At the r2SCAN level, a free-standing (100) nanofilm (thickness 0.72 nm) of Cu (Fm-3m) (4 atomic layers, with 7.8 H atoms/nm² adsorbed in an ordered layer on the top face) (remark: this method missed its lab check on elements' work functions) shows a work function (mean of the top and bottom faces) of 4.60 eV.

At the r2SCAN+rVV10 level, pseudomorphic Hf/ML-WSe<sub>2</sub>, where ML denotes a single layer of WSe<sub>2</sub> (2 monolayers) shows a work function of 4.08 eV, a shortest distance from the first layer to substrate Se of 2.80 Å, a Bader charge per atom of the first layer of 0.48 e, a magnitude of the top layer's Hirshfeld spin moment per atom of 0.96 μB and a top layer's d-band centre relative to the Fermi level of 1.64 eV.

According to rev-vdW-DF2, CH<sub>3</sub>O-covered Si-terminated tetragonal MoSi<sub>2</sub>(112) (1.24 nm² cell) (remark: the surface itself rearranges; at best metastable in rev-vdW-DF2; may be far too high, as forms that rebuild the surface were set aside) has a work function (12.1 per nm²) of 2.73 eV and a mean Bader charge per adsorbate (12.1 per nm²) of -0.81 e.

According to rev-vdW-DF2, an adlayer of atomic Co on Al/Co-terminated CoAl(110) (0.91 nm² cell) (remark: at best metastable in rev-vdW-DF2) has a work function (19.7 per nm²) of 5.35 eV and a mean Bader charge per adsorbate (19.7 per nm²) of -0.23 e.

At the r2SCAN+rVV10 level, initially unpassivated NiAl(110) with chlorine adsorbed to an areal density of 13.0 atoms/nm² (0.92 nm² cell) (remark: a rebuilt layer, which a real surface needn't reach; this method missed its lab check on level shifts) shows a work function of 6.26 eV and a change in work function from the unmodified surface of 1.38 eV.

At the rev-vdW-DF2 level, an adlayer of CH3C on Pt(111) (1.29 nm² cell) shows a work function (9.3 per nm²) of 3.21 eV, a mean Bader charge per adsorbate (9.3 per nm²) of -0.17 e, a work function (10.1 per nm²) of 3.09 eV, a mean Bader charge per adsorbate (10.1 per nm²) of -0.17 e, a work function (10.9 per nm²) of 2.99 eV and a mean Bader charge per adsorbate (10.9 per nm²) of -0.18 e.

At the r2SCAN+rVV10 level, pseudomorphic aluminum on rhodium (110) (2 monolayers) (remark: the slab's magnetism may be an artefact) shows a work function of 4.50 eV, a shortest distance from the first layer to substrate Rh of 2.54 Å, a Bader charge per atom of the first layer of 1.72 e and a magnitude of the top layer's Hirshfeld spin moment per atom of 0.00 μB.

According to PBEsol on rescaled r2SCAN geometries, a free-standing (111) nanofilm (thickness 1.78 nm) of Ir (Fm-3m) (8 atomic layers, with 7.8 N atoms/nm² adsorbed in an ordered layer on the top face) (remark: this method missed its lab check on elements' work functions) has a work function (mean of the top and bottom faces) of 5.94 eV.

According to r2SCAN, a free-standing (110) nanofilm (thickness 0.65 nm) of N1 Zr1 (Fm-3m) (4 atomic layers) (remark: this method missed its lab check on elements' work functions; magnetic here, unlike the bulk, perhaps spuriously) has a work function of 3.36 eV.

According to r2SCAN+rVV10, pseudomorphic tungsten on gold (110) (3 monolayers) has a work function of 4.41 eV, a shortest distance from the first layer to substrate Au of 2.91 Å, a Bader charge per atom of the first layer of 0.48 e, a magnitude of the top layer's Hirshfeld spin moment per atom of 0.00 μB and a top layer's d-band centre relative to the Fermi level of 0.12 eV.

At the r2SCAN+rVV10 level, pseudomorphic Cu on graphene (2 monolayers) shows a work function of 4.97 eV, a shortest distance from the first layer to substrate C of 3.35 Å, a Bader charge per atom of the first layer of 0.00 e, a magnitude of the top layer's Hirshfeld spin moment per atom of 0.00 μB and a top layer's d-band centre relative to the Fermi level of -2.68 eV.

At the RPBE on rescaled r2SCAN geometries level, a free-standing wire, 0.57 nm across and running along [111], of Al1 Ir1 (Pm-3m) (10 atoms per repeat, as Al5Ir5) (remark: this method missed its lab check on elements' work functions; counted from a Fermi level inside its gap) shows a work function of 4.62 eV.

At the rev-vdW-DF2//r2SCAN+rVV10 level, O-covered Al(111) at a coverage of 4.8 O atoms/nm², starting from the clean surface (0.83 nm² cell) (remark: r2SCAN+rVV10 missed its lab check on level shifts) shows a work function of 4.27 eV and a change in work function from the unmodified surface of 0.03 eV.

According to rev-vdW-DF2, CN adlayer on the Co/Si-terminated CoSi<sub>2</sub>(110) surface (1.21 nm² cell) has a work function (10.7 per nm²) of 7.89 eV, a mean Bader charge per adsorbate (10.7 per nm²) of -0.87 e, a work function (11.5 per nm²) of 8.30 eV, a mean Bader charge per adsorbate (11.5 per nm²) of -0.82 e, a work function (13.2 per nm²) of 8.82 eV and a mean Bader charge per adsorbate (13.2 per nm²) of -0.76 e.

At the r2SCAN+rVV10 level, initially bare TiN(100), after adsorbing 2.8 O per nm² (0.71 nm² cell) (remark: a rebuilt layer, which a real surface needn't reach) shows a work function of 5.50 eV and a change in work function from the unmodified surface of 2.70 eV.

At the r2SCAN+rVV10 level, pseudomorphic rhenium on palladium (100) (3 monolayers) (remark: the slab's magnetism may be an artefact) shows a work function of 4.79 eV, a shortest distance from the first layer to substrate Pd of 2.71 Å, a Bader charge per atom of the first layer of 0.23 e, a magnitude of the top layer's Hirshfeld spin moment per atom of 0.00 μB and a top layer's d-band centre relative to the Fermi level of -0.79 eV.